DFT results

formula	space group	system	method	remark	result
Fe2CoPtNi2	P4mm	(110) surface, 7.3 Å film	GGA-PBEsol	-	surface formation energy 2.49 J m⁻²
Sr₃SiO	Pnma	-	mBEEF	doubtful: it includes the strain energy of another functional's geometry	ΔHf -1.45 eV atom⁻¹
CdZn₃SnO₆	R3m	neutral Cd antisite on the Zn site (site 3 of 3), 33-atom host supercell	DFT-LDA	-	theoretical E_gap (HOMO-LUMO) 0.000 eV
Pt₅Cu (110) surface	C2/m	thickness t = 5.3 Å	HSEsol	-	work function 5.71 eV